Simulation summary

[DD-PBE0] F on O's site in amorphous In-Ga-Zn oxide (In:Ga:Zn = 2:3:1), at an O site originally bonded to Ga at 1.86 Å, Ga at 2.06 Å, In at 2.20 Å, In at 2.23 Å (remark: a learned potential made the glass; not checked against measurements; one site in one model; one of its charges may have a lower form; includes a lasting rearrangement of the glass): E_c − ε(−/+) = -0.02 eV
[DD-PBE0] low-density a-InGaZnO4 (5.53 g/cm³) with interstitial O, site hosting a peroxo group at defect charge 0, one O having Zn and In neighbors at 1.96 and 2.13 Å respectively, its partner three In at 2.18, 2.24 and 2.33 Å (remark: a learned potential made the glass; not checked against measurements, and a related check on crystals missed; one site in one model; includes a lasting rearrangement of the glass): E_c − ε(2−/0) = 1.37 eV
[HISS] nitrogen substituting for oxygen in amorphous gallium zinc oxide with Ga:Zn = 2:1, mean value over the sites (remark: a learned potential made the glass; not checked against measurements, and a related check on crystals missed): E_c − ε(−/+) = 1.88 eV, ε(−/+) − E_v = 2.15 eV
[r²SCAN+rVV10] Fe on B's site in free-standing monolayer h-BN (remark: the conduction band edge is a weakly bound state; such values missed their lab check): E_c − ε(0/+) = 5.43 eV, E_c − ε(−/0) = 1.87 eV